{"formula": "alpha-Ge", "case": "pair made of boron on a lattice site and bismuth on a lattice site, at the measured lattice, charge 0, C3v symmetry", "xc": "HSE", "mean distance from B to 3 Ge neighbours (for the defect's B, 64-site cell, one k-point) [Å]": 2.131}